{"compound": "rhombohedral Ca₃(PO₄)₂", "space_group": "R3̄m, No. 166", "system": "(011̄2) surface plane, O-terminated, with Ca, O and P beneath", "method": "r²SCAN", "outer atoms move out from slab middle (O) [Å]": 0.21}
{"compound": "Na2LiAlF6", "space_group": "P21/c", "system": "(010) surface, ending in F over F", "method": "r²SCAN", "outer atoms move out from slab middle (F) [Å]": -0.12}
{"compound": "ZnTiF6", "space_group": "R-3", "system": "interstitial H, in the growth that favours it most", "method": "r2SCAN with HSE06 band edges", "formation energy with Fermi level at valence band top (charge +1) [eV]": -3.50, "formation energy with Fermi level at valence band top (charge 0) [eV]": 1.89, "formation energy with Fermi level at valence band top (charge -1) [eV]": 8.38}
{"compound": "orthorhombic Ca₃MgO₄", "space_group": "Cmmm, No. 65", "system": "F dopant on an O site (FO), Wyckoff position 4i (0, 0.26, 0)", "method": "r2SCAN with HSE06 band edges", "remark": "further charges may be stable", "unpaired electrons (charge +1)": 0.00, "unpaired electrons (charge 0)": 1}
{"compound": "tetragonal ordered ZnTe₀.₅Se₀.₅", "space_group": "P4̄m2, No. 115", "system": "antisite Te on the Zn sublattice (TeZn)", "method": "r2SCAN+rVV10 with HSE06 band edges", "unpaired electrons (charge +2)": 0.00, "unpaired electrons (charge +1)": 1, "unpaired electrons (charge 0)": 0.00, "unpaired electrons (charge -1)": 1, "unpaired electrons (charge -2)": 0.00}
{"compound": "monoclinic KGaCr₂O₈", "space_group": "C2/m, No. 12", "system": "(100) surface plane, O-terminated, with O and Cr beneath, from the bulk band edges", "method": "r²SCAN", "electron affinity [eV]": 6.14}
{"compound": "Ti2Rh2SbAs", "space_group": "Pm", "system": "N on As's site, site 1a at 0.25 0 0.24", "method": "r2SCAN with HSE06 band edges", "zero phonon line (hole capture at charge -2) [eV]": 0.80, "relaxation energy (hole capture at charge -2) [eV]": 0.16, "mean phonon energy (hole capture at charge -2) [meV]": 22, "lower bound on the Huang Rhys factor (hole capture at charge -2)": 6.9, "classical barrier to nonradiative capture (hole capture at charge -2) [eV]": 0.66, "emission peak if radiative (hole capture at charge -2) [eV]": 0.64}
{"compound": "A15 Cr₃Si", "system": "(110) surface plane, Cr-terminated, with Cr and Si beneath", "method": "r²SCAN", "work function [eV]": 4.76, "lab value": "Cr3Si (phase not stated): work function 3.23 eV (1400 K, thermionic emission)"}
{"compound": "Al2Mo3O12", "space_group": "Pbcn", "system": "Mg on Al's site", "method": "r2SCAN with HSE06 band edges", "transition level above valence band (0/-1) [eV]": 1.09, "transition level below conduction band (0/-1) [eV]": 4.20}
{"compound": "monoclinic ordered Sr₀.₂Ca₀.₈O", "space_group": "C2/m, No. 12", "system": "vacancy on the O sublattice (VO), 2c position, (x, y, z) = (0, 0, 0.5), growth chemical potentials minimizing the defect's E_form", "method": "r2SCAN with HSE06 band edges", "remark": "further charges may be stable", "formation energy with Fermi level at valence band top (charge +2) [eV]": -4.95, "formation energy with Fermi level at valence band top (charge +1) [eV]": -2.65, "formation energy with Fermi level at valence band top (charge 0) [eV]": 1.28}
{"compound": "monoclinic InGaZnO₄", "space_group": "P2/m, No. 10", "system": "defect pair of a Sn dopant on an In site and an interstitial F atom (Sn_{In}–Fᵢ), ordered arrangement of the alloy atoms", "method": "HSE", "remark": "Sn_In–F_i(+1) is lower with its parts further apart; the host may rearrange around Sn_In–F_i(+1); Sn_In–F_i can rearrange into a lower defect", "net spin moment (charge +1) [μB]": 1}
{"compound": "rhombohedral Sn₃Te₄", "space_group": "R3̄m, No. 166", "system": "(011̄2) surface plane, terminated by half a plane of Te, with Sn, half a plane of Te and Sn beneath", "method": "r2SCAN+rVV10", "tensile surface stress averaged over directions [N/m]": 0.3}